DFT results

slab model of the orthorhombic Pca21 ZrO2 (110) surface (free-standing, 8 cation layers), bulk P along [001], NH-substituted surfaces (1 O replaced per 37 Å² on each) | r2SCAN+rVV10 (remark: not checked against measurements; sensitive to the arrangement of H; the k-mesh can miss a band edge) | depth of the bulk conduction band minimum below the mean vacuum level of the two faces 1.64 eV
slab model of the orthorhombic Pca21 HfO2 (100) surface (free-standing, 6 cation layers), polar axis along c, 1 HF adsorbed on each surface per 25 Å² cell | one-shot HSE06 on r2SCAN+rVV10 orbitals and geometries (remark: not checked against measurements; sensitive to the arrangement of H; the k-mesh can miss a band edge) | depth of the bulk conduction band minimum below the mean vacuum level of the two faces 2.59 eV